DFT results

Fe4CoO5 (I4/mmm) by MACE-MPA-0 (machine-learned potential) => lowest optical phonon at the zone centre (negative if imaginary) 95.89 cm⁻¹
RuCo$_{2}$Cu (No. 44), uniaxially strained by -4.5% along [010] by LDA => density of states within about 0.2 eV of the Fermi level 1.408 states/eV per atom, mean Fermi velocity 1.975 10⁵ m/s, spin polarisation near the Fermi level -6.52 %, largest spin moment on one atom 0.985 μB
L12 NbRu$_{3}$ (No. 221) by MACE-MPA-0 (machine-learned potential) => longitudinal speed of sound in a polycrystal 5.893 km/s, transverse speed of sound in a polycrystal 3.002 km/s, elastic Debye temperature 405.4 K
Fe$_{13}$Mn$_{3}$ (No. 123), (001) in-plane biaxial strain of +1.5% by MACE-MPA-0 (machine-learned potential) => energy relative to the unstrained cell 3.015 meV/atom, mean in-plane stress, positive in tension 2.799 GPa